| Formula | Space group | System | Method | Remark | Result |
|---|---|---|---|---|---|
| precursor complex for gas-phase conversion of MoO<sub>2</sub>Br<sub>2</sub> and Si(OCH<sub>3</sub>)(OSiH<sub>3</sub>)<sub>3</sub> into MoO<sub>2</sub>(CH<sub>3</sub>O)Br and SiBr(OSiH<sub>3</sub>)<sub>3</sub> | - | singlet; second reactant: a molecular model of a methoxy group; surface modeled: silica | r2SCAN-D4//ωB97X-D3(BJ) | not checked against measurements | enthalpy at 298 K relative to the separated reactants -35.2 kJ/mol |
| monoclinic HfO2 | P21/c | Al on Hf's site next to a vacancy of O, charge -1, on the O site with 4 Hf at 2.14 to 2.25 Å, atom: O with 1 Al at 1.85 Å and 2 Hf at 2.03 to 2.13 Å, 1.9 Å from the defect | HSE06 ΔSCF on r2SCAN geometries | such values missed their lab check | core-level O 1s binding-energy shift (relative to the same site in the perfect crystal) -0.36 eV; core-level O 1s binding-energy shift (relative to the mean over O's sites in the perfect crystal) -0.62 eV |
| the gas-phase reaction Sc(OEt)3 + H2O → Sc(OH)(OEt)2 + EtOH | - | - | ωB97M-V//PBE0-D3(BJ) | not checked against measurements | reaction enthalpy at 298 K 6.8 kJ/mol; Gibbs energy of reaction at 298 K and 1 bar 0.0 kJ/mol; Gibbs energy of reaction at 500 K and 1 bar -7 kJ/mol; Gibbs energy of reaction at 700 K and 1 bar -15 kJ/mol |
| free-standing (110) slab of polar orthorhombic (Pca21) Hf<sub>0.5</sub>Zr<sub>0.5</sub>O<sub>2</sub> with 5 cation layers | - | P ∥ c, alternating Hf/Zr planes, unpassivated | r2SCAN+rVV10 | not checked against measurements | mean cation Bader charge in cation layer 1 (counted from the face with the higher vacuum level) 2.57 e; mean cation Bader charge in cation layer 2 (counted from the face with the higher vacuum level) 2.65 e; mean cation Bader charge in cation layer 3 (counted from the face with the higher vacuum level) 2.67 e; mean cation Bader charge in cation layer 4 (counted from the face with the higher vacuum level) 2.66 e; mean cation Bader charge in cation layer 5 (counted from the face with the higher vacuum level) 2.59 e |
| carbon | #227 | Al<sub>i</sub> | DD-RSH-CAM | a lower state may be missing; not converged with the cell's size; this method missed its lab check on levels | zero phonon line (electron capture at charge 0) 2.97 eV; relaxation energy (electron capture at charge 0) 0.37 eV; mean phonon energy (electron capture at charge 0) 91 meV; lower bound on the Huang Rhys factor (electron capture at charge 0) 4.0; classical barrier to nonradiative capture (electron capture at charge 0) 4.63 eV; emission peak if radiative (electron capture at charge 0) 2.61 eV |
| single Se adatom on a freestanding 1T-HfSe<sub>2</sub> monolayer | - | - | rev-vdW-DF2 | depends on the cell's size; not checked against measurements | formation energy when neutral (from solid Se) 0.88 eV; formation energy when neutral (Hf-rich) 2.79 eV; formation energy when neutral (Se-rich) 0.88 eV |
| InGaZnO<sub>4</sub> in the amorphous state | - | In atom (with a share of the trapped electrons; neighbours O at 2.11, 2.18, 2.49 and 2.52 Å; nearest metal Ga at 2.72 Å; 3.25 Å from the defect) at interstitial H (charge -1; as a hydroxyl; nearest metals Ga at 2.6 Å, Zn at 2.6 Å, Zn at 2.7 Å, In at 3.0 Å and Ga at 3.2 Å) | LAK ΔSCF on r2SCAN geometries | not checked against measurements; a learned potential made the glass; it may ionize in a larger cell; metals trap two of the electrons, and in HSE06 such forms are almost never as stable as charge +1; includes a lasting rearrangement of the glass; without the cell's charged background, about 0.2 eV higher per unit of positive charge | core-level In 3d binding-energy shift (relative to its element's mean in the defect-free film) -0.75 eV |
| Pbcn ZrO<sub>2</sub> (100) slab in vacuum (6 cation layers) | - | ε<sub>∥</sub> = +3% (biaxial), both faces clean, (hkl) in the 5.0 × 5.6 × 5.2 Å setting | HSE06 on r2SCAN+rVV10 geometries | not checked against measurements; the Pbcn crystal isn't quite a minimum; the k-mesh can miss a band edge | ionisation energy (mean of both faces) 8.42 eV; electron affinity (mean of both faces) 2.76 eV; calculated band gap (counting any surface states) 5.66 eV |
| the aqueous equilibrium [Zr(OH)2(H2O)6]²⁺ + H2O2 ⇌ [Zr(O2)(H2O)6]²⁺ + 2 H2O | - | ligand, in any protonation state: peroxide | DLPNO-CCSD(T)/CBS//B3LYP-D4 plus ωB97M-V/SMD solvation with no outer waters | not checked against measurements, and ωB97M-V/SMD's mean absolute error on binding constants is 8.1 log units | log10 of the equilibrium constant at 25 °C 10.3 |
| gas-phase reaction e + BF<sub>3</sub> → BF<sub>2</sub> + F⁺ + 2e | - | - | PBE0-D3(BJ)//ωB97X-D3(BJ) | not checked against measurements | thermochemical threshold energy at 0 K 24.54 eV |
| charge-compensated Ba-doped tetragonal HfO<sub>2</sub> (P42/nmc) with Ba on 3.12% of cation sites and vacancies on 1.56% of O sites | - | film constrained in plane to the (001) net of the polar phase, biaxially strained by -2%, own lowest-energy orientation, alloy modeled by one Hf<sub>31</sub>BaO<sub>63</sub> SQS | r2SCAN+rVV10 | not checked against measurements; the tetragonal cell is distorted, and is tetragonal only on average | mean optical permittivity 4.75 |
| low-density amorphous SiO<sub>2</sub> network | - | one Cl2 molecule, at rest in the lowest-energy site of one cell, centered 3.52 Å from the nearest atom of the pristine glass, shortest contact Cl–O 2.91 Å | r2SCAN+rVV10 | the glass is a bond-switching model | Bader charge of the molecule -0.02 e; bond length in the molecule 1.991 Å; largest displacement of an atom of the glass 0.04 Å; strain energy of the glass 0.01 eV |
| pristine Ru(0001) | - | C atom (bonded to 3 H and Si; one of 6 alike) of intact adsorbed SiMe3(NHSiMe3), at a coverage of 0.99/nm² | PBEsol ΔSCF on r2SCAN+rVV10 geometries | not checked against measurements; at best metastable, as a reacted form is lower; the hole is probably overscreened in this small cell; a charge-transfer final state, so the main line may lie higher | core-level C 1s binding-energy shift (relative to C bonded to 3 H and Si in gaseous SiMe3(NHSiMe3), after adding the adsorbate-free surface's work function) 0.14 eV |
| MoBr<sub>4</sub> on Mo/N-terminated β-Mo<sub>2</sub>N(001) | - | - | optB88-vdW//rev-vdW-DF2 | the same calculation in rev-vdW-DF2 missed its lab check | adsorption energy (negative if bound) -6.20 eV; formation energy (against Mo(s), HBr(g) and H2(g)) -7.37 eV |
| β-Si<sub>3</sub>N<sub>4</sub>(0001) with 6.0 NH<sub>2</sub>/nm² and 6.0 NH/nm² | - | band of the rock of NH2 bonded to Si (one mode per cell) at the reacting site after the step N-H* + SiMe2(NMe2)2 → N-SiMe2(NMe2)* + HNMe2, simulation cell of 1.5 nm² | rev-vdW-DF2 | not checked against measurements; the product may have lower forms | infrared intensity (per cell, field normal to the surface) 13 km/mol |
| isolated neutral Ne–Cl diatomic system | - | ΔE = E<sub>pair</sub> − ΣE_atom, lowest electronic state identified | scalar-relativistic LDA | not checked against measurements | interaction energy (2.6 Å apart) -0.054 eV; interaction energy (2.8 Å apart) -0.053 eV |
| breakup of surface-bound SiHCl<sub>3</sub> into an adsorbed SiHCl<sub>2</sub> fragment and one chlorine adatom on the scandium/silicon-terminated (010) face of ScSi (c the shortest axis, b the longest) | - | - | optB88-vdW//rev-vdW-DF2 | the same calculation in rev-vdW-DF2 missed its lab check; it probably has a faster way to split; an earlier saddle may be higher; a reactant or product has no intact minimum | energy of the transition state relative to the gas-phase reactant -3.32 eV |
| isolated neutral Mg–V diatomic system | - | lowest state found, head-on (180° c.m. scattering), c.m. energies | scalar-relativistic PBE0 | not checked against measurements | distance of closest approach (at 1000 eV) 0.4206 Å; distance of closest approach (at 3000 eV) 0.268 Å |
| dissociation of cyclo[C(CH<sub>3</sub>)(SiI)CHCHCHCH]* into cyclo[C(CH<sub>3</sub>)(Si)CHCHCHCH]* and I* on the Si-terminated PtSi(011) surface (axes b < a < c) | - | - | harmonic transition-state theory on rev-vdW-DF2 | this method missed its lab check on barriers; the saddle has no imaginary mode on a rigid slab | log10 of the forward rate constant in s⁻¹ (200 °C) 11.9; log10 of the forward rate constant in s⁻¹ (300 °C) 12.0; log10 of the forward rate constant in s⁻¹ (400 °C) 12.0; log10 of the backward rate constant in s⁻¹ (300 °C, per site at unit coverages) 8.7 |
| [Ge(C<sub>3</sub>H<sub>2</sub>O<sub>4</sub>)(OH)<sub>4</sub>]²⁻(aq) | - | trigonal bipyramidal, singlet, ligand bound by 1 carboxyl O; ligand, in any protonation state: malonate | ωB97M-V/SMD//B3LYP-D4 with no outer waters | - | HOMO energy -9.537 eV; LUMO energy (may be a diffuse state) 0.822 eV; continuum solvation energy -781.0 kJ/mol; dipole moment (about the center of mass) 10.80 D |
| the reaction SiCl3I* → SiCl2I* + Cl* on Si-terminated tetragonal MoSi2(112) | - | - | RPBE//rev-vdW-DF2 | - | energy of the transition state relative to the gas-phase reactant 1.01 eV |
| wurtzite GaN with B on 16.7% of the cation sites | - | stress-free, one quasi-random Ga40B8N48 cell, single domain | HSE06 hybrid DFT | not checked against measurements | piezoelectric constant e31 -0.41 C/m²; piezoelectric constant e15 -0.22 C/m²; piezoelectric constant e31,f of a clamped film -0.45 C/m² |
| amorphous In-Ga-Zn oxide (In:Ga:Zn = 4:2:3) | - | In atom (neighbours O at 2.03, 2.14, 2.14 and 2.23 Å; H at 1.86 Å; nearest metal Ga at 3.12 Å; 1.86 Å from the defect) at an O vacancy holding one H (charge +1; as H on metal; the missing O was bonded to 3 In; nearest metals In at 2.0 Å, In at 2.2 Å, In at 2.2 Å, Ga at 3.0 Å and Zn at 3.1 Å) | r2SCAN ΔSCF | not checked against measurements; a learned potential made the glass; without the cell's charged background, about 0.2 eV higher per unit of positive charge | core-level In 3d binding-energy shift (relative to its element's mean in the defect-free film) 0.09 eV |
| bare cobalt(0001) versus amorphous SiO<sub>2</sub>, OH coverage 4.1 nm⁻² | - | initial uptake of (cyclopentadienyl)trimethoxohafnium with no inhibitor, precursor partial pressure 10 Pa | transition-state theory on optB88-vdW//r2SCAN+rVV10 (no better than guessing on published processes) | r2SCAN+rVV10 missed its lab check on sticking probabilities; first steps on ideal surfaces, not a film's selectivity; one patch of a glass that a learned potential made; the slab has a lower form; this approach missed its lab check on selectivity; uptake on Co(0001) may be too high | log10 of the uptake rate on Co(0001) over that on SiO2 (150 °C) 0.0; log10 of the uptake rate on Co(0001) over that on SiO2 (250 °C) 0.0; log10 of the uptake rate on Co(0001) over that on SiO2 (350 °C) 0.0 |
| gaseous HfCpH3⁺ | - | doublet, rearranged, cation of: (cyclopentadienyl)trihydridohafnium | ωB97X-D3(BJ) | - | shortest Hf-C distance 2.381 Å; shortest Hf-H distance 1.834 Å |
| aqueous oxidation of the Si-Si bond of Si(OSiH3)3-SiH3 (a cluster model of silicon under its native oxide) by H2O2 | - | one-step oxidation pathway at c<sub>etchant</sub> = 1 M, model with 3 additional explicit H₂O | PBE0-D3(BJ)/SMD//B3LYP-D4 | this method missed its lab check; the change with temperature is unreliable | log10 of the Eyring rate per bond in s⁻¹ (80 °C, 1 mol/L of etchant) -3.6 |
| alpha-Al2O3 | R-3c | C on Al's site next to interstitial O, in its lowest form at each charge | HSE06 hybrid DFT | not checked against measurements | lowest principal value of the elastic dipole (positive if it expands the crystal) (charge +1, Fermi level at the valence band top) 11.3 eV; middle principal value of the elastic dipole (positive if it expands the crystal) (charge +1, Fermi level at the valence band top) 15.6 eV; highest principal value of the elastic dipole (positive if it expands the crystal) (charge +1, Fermi level at the valence band top) 19.5 eV |
| gas-phase addition of HCl to CrO<sub>2</sub>Cl<sub>2</sub> to form CrO(OH)Cl<sub>3</sub> | - | - | r2SCAN-D4//ωB97X-D3(BJ) | not checked against measurements | reaction enthalpy at 298 K 68.9 kJ/mol |
| bare Mo(110) surface | - | reaction MoO2Cl2 → MoO2Cl* + Cl* at a full inhibitor layer of trimethoxy(propyl)silane (bound by Si(nPr)(OMe)3 → SiC5H13O2* + CH2O* + ½ H2; 2.0 per nm²), supercell area of 1.54 nm² | rev-vdW-DF2//r2SCAN+rVV10 | not checked against measurements; the inhibitors move aside, over an unknown barrier; the top may be a constrained point on the way into the layer | transition-state energy (relative to the separated reactants) -0.34 eV |
| near-interface trivalent silicon (two N back bonds, one O back bond), Si<sub>4</sub>O<sub>5</sub>N<sub>2</sub> on Si(001) | - | 4.1 Å into the amorphous Si4O5N2 from interface 1, total charge 0, reaction: Si• + HF → Si-F + H | HISS | one path at one site in one model; not checked against measurements | forward barrier 2.21 eV; reverse barrier 1.81 eV; reaction energy (final less initial state) 0.40 eV |
| nickel monoaluminide | #221 | [011]-oriented step edge on the aluminum-terminated (100) face, unreconstructed, one layer high, from the vicinal (6 -1 1) surface with terraces 12.2 Å wide, lowest-energy edge termination in PBEsol at midway chemical potentials, whose least coordinated atom is Al with 7 neighbours, with 1 fewer Al atom per period than the crystal and its terraces would have, for the Ni atom with 8 neighbours within 2.98 Å | DFT (PBEsol) | - | outward displacement from the bulk site (normal to the vicinal surface) -0.17 Å; mean change in its bond lengths from the bulk -4.2 %; centre of its occupied d states (relative to the Fermi level) -1.89 eV |
| reaction Ti(N(CH3)2)4* → Ti(N(CH3)2)3* + N(CH3)2* on Si-terminated TiSi(210) (axes b < c < a) | - | - | harmonic transition-state theory on r2SCAN+rVV10//rev-vdW-DF2 | the same calculation in rev-vdW-DF2 missed its lab check on barriers; the barrier may be too low, as DFT didn't follow the whole path | log10 of the forward rate constant in s⁻¹ (200 °C) 11.7; log10 of the forward rate constant in s⁻¹ (300 °C) 11.7; log10 of the forward rate constant in s⁻¹ (400 °C) 11.7; log10 of the backward rate constant in s⁻¹ (300 °C, per site at unit coverages) 4.3; log10 of the reaction probability per collision from the gas (300 °C) 0.0 |